Simulation summary

crystal & system & method & remark & result \\
\hline
reaction TiCp2(NH)* + H* → TiCp(NH)* + CpH* on N/Ti-terminated TiN(100) & - & rev-vdW-DF2 & this method puts whole depositions too far uphill & ΔE_rxn (species adsorbed separately) 0.49 eV \\
nitrogen loss from adsorbed CH₃N (CH₃N* → CH₃* + N*) on the Ni/Si-terminated NiSi(010) slab with bulk axes b < a < c & - & optB88-vdW//rev-vdW-DF2 & not checked against measurements & ΔE_rxn (species adsorbed separately) -0.43 eV \\
MgAl₂O₄ (amorphous) & reaction Al-O + HF → Al-F + H-O of one molecule with one Al-O bond, single representative site, bond length 1.77 Å, nearest neighbors 4 O for the attacked Al and 1 Al and 3 Mg for the leaving O, whose other bonds lie at 104°, 115° and 128° to the breaking bond & rev-vdW-DF2 on r2SCAN+rVV10 geometries & the same calculation in r2SCAN+rVV10 missed its lab check on reaction energies; a learned potential made the glass; other bonds change too; the search is unsure in glasses with a metal; the molecule falls apart with no barrier; the attacked bond doesn't fully break & reaction energy relative to the gas-phase molecule and the pristine glass (negative = exothermic) -0.31 eV \\
decomposition of surface-bound N(CH₃)₂ to surface-bound CH₃NCH₂ and hydrogen adatom on Pt(111) & - & r2SCAN+rVV10//rev-vdW-DF2 & not checked against measurements & ΔE_rxn (species adsorbed separately) -0.62 eV \\
Si₄O₅N₂ (amorphous) & reaction Si-O + HBr → Si-Br + H-O of one molecule with one Si-O bond, for one representative 1.64 Å Si–O bond, attacked Si coordinated by 3 O and 1 N, leaving O by 2 Si, Si–O–Si angle 117° & r2SCAN+rVV10 & this method missed its lab check on reaction energies; a learned potential made the glass & reaction energy relative to the gas-phase molecule and the pristine glass (negative = exothermic) 1.90 eV \\
reaction SiH3Cl* → SiH3* + Cl* on Si-terminated IrSi(011) (axes b < a < c) precovered with 2.5 CH2CHCH2 per nm² & simulation cell of 1.57 nm² in the surface plane & r2SCAN+rVV10//rev-vdW-DF2 & not checked against measurements & ΔE_rxn (species adsorbed separately) -1.62 eV \\
surface reaction CHCHCCHC_ads → CHCCHC_ads + CH_ads over Ir(100) & - & RPBE//rev-vdW-DF2 & not checked against measurements & ΔE_rxn (species adsorbed separately) -0.42 eV \\
reaction AlH(CH3)2* → AlH(CH3)* + CH3* on Al-terminated RuAl(100) precovered with 2.5 acac per nm² & 1.61 nm² cell, acac: acetylacetonate & r2SCAN+rVV10//rev-vdW-DF2 & this method puts whole depositions too far uphill & ΔE_rxn (species adsorbed separately) -0.66 eV \\